At the r2SCAN level, a (0001) slab of PdPrZn (space group P-62m) (Pr3Pd termination above Pd2Zn3) shows a vacuum work function of 2.98 eV.
At the r2SCAN level, the (100) surface of YbSn3 (space group Pm-3m) (ending in half a plane of Sn over YbSn) shows a vacuum work function of 4.33 eV.